First-principles data

TASK gives V_O near the a-HfO2/a-Al2O3 interface (0.3 Å into the amorphous Al2O3 from interface 2, at a site bonded to 1 Al + 2 Hf) (remark: one site in one model; shallow levels aren't counted; the defect moves or rebonds away from this site; a lower structure may be missing) a stable charge with the Fermi level at the VBM of amorphous HfO2 of 2 e and a stable charge with the Fermi level at the CBM of amorphous HfO2 of 0.00 e.
TASK gives V_O near the a-HfO2/a-SiO2 interface (0.3 Å into the amorphous HfO2 from interface 1) (remark: one site in one model; shallow levels aren't counted; a lower structure may be missing) a stable charge with the Fermi level at the VBM of amorphous HfO2 of 2 e and a stable charge with the Fermi level at the CBM of amorphous HfO2 of 0.00 e.